rutile SnO2, substitutional Mg impurity at the Sn site, charge +1, spin 3/2, about Cs symmetry, nucleus: Sn with 6 O at 2.01 to 2.16 Å, 2.16 Å from the atom with the most spin, mean of 2 alike by HSE06 (remark: a lower, rearranged state exists; the ground state is unsure; the isotropic part lacks core polarization) => smallest-magnitude ¹¹⁹Sn A-tensor principal component 45.7 MHz, ¹¹⁹Sn HFC tensor principal value (second largest in magnitude) 46.9 MHz, largest-magnitude ¹¹⁹Sn A-tensor principal component 51.7 MHz